Simulation summary

- a free-standing (112) film of 8 cation layers cut from tetragonal (P42/nmc) HfO2, indexed on a 3.6 × 3.6 × 5.2 Å cell, with 3 × (O replaced by 2 F) on each face per 36 Å² cell: r2SCAN+rVV10 (remark: not checked against measurements; it may have no barrier to the lower form; only metastable) average bond length d_avg in cation layer 7 counted from the side where the vacuum level is higher 2.130 angstrom, average bond length d_avg in cation layer 8 counted from the side where the vacuum level is higher 2.051 angstrom